[PBEsol+DMFT] TiZrN [#12]: largest screened d-shell local moment in the paramagnetic phase = 0.115 μB, maximum equal-time d-shell moment = 1.497 μB, ratio of the quasiparticle effective mass to the band mass = 1.096
[PBEsol+DMFT] RuPt2Au [R-3m]: largest screened d-shell local moment in the paramagnetic phase = 0.268 μB, maximum equal-time d-shell moment = 1.612 μB, ratio of the quasiparticle effective mass to the band mass = 1.127
[PBEsol+DMFT] VSrNaF₆ [#149]: largest screened d-shell local moment in the paramagnetic phase = 1.963 μB, maximum equal-time d-shell moment = 2.078 μB
[PBEsol+DMFT] Ni₅Ge [#65]: largest screened d-shell local moment in the paramagnetic phase = 0.180 μB, maximum equal-time d-shell moment = 1.021 μB, ratio of the quasiparticle effective mass to the band mass = 1.755
[PBEsol+DMFT] CrNaRb₂F₆ [#225], point defect Cs_Rb, 1 of 6 replaced: largest screened d-shell local moment in the paramagnetic phase = 2.931 μB, maximum equal-time d-shell moment = 3.013 μB
[PBEsol+DMFT] RuCrMo₂N₄(101̄0) slab [#164], thickness t = 4.9 Å: largest screened d-shell local moment in the paramagnetic phase = 0.381 μB, maximum equal-time d-shell moment = 1.902 μB, ratio of the quasiparticle effective mass to the band mass = 1.311
[PBEsol+DMFT] AgTiZr, (100)-cut slab, thickness ≈ 9 Å: largest screened d-shell local moment in the paramagnetic phase = 0.823 μB, maximum equal-time d-shell moment = 1.840 μB, ratio of the quasiparticle effective mass to the band mass = 1.306
[PBEsol+DMFT] ZrV3C4 [R-3m]: largest screened d-shell local moment in the paramagnetic phase = 0.154 μB, maximum equal-time d-shell moment = 1.742 μB